Q: What does DFT (LDA) give for MgHfN2 (magnesium hafnium nitride) in I41/amd (remark: doubtful: it includes the strain energy of another functional's geometry)?
A: The enthalpy of formation is -1.83 eV/atom.